- O/Au(111): r2SCAN (VASP) adsorption energy E_ads of O at 1/4 monolayer -0.0694 eV, change in surface work function upon adsorption of 1/4 ML 0.46 eV, ν⊥(O) at 1/4 ML 362 1/cm